Calculated properties

GGA-PBE predicts that Ge_Al (site 1 of 3) in monoclinic In2GaAl3N6 (indium gallium aluminum nitride) (Cm, no. 8) (1 in 9) has a lattice constant a of 12.19 Å, a lattice constant b of 3.278 Å, a lattice constant c of 7.829 Å, a mean distance from the doped site to its 4 nearest neighbours of 1.919 Å and a change in volume per atom of 1.136 %.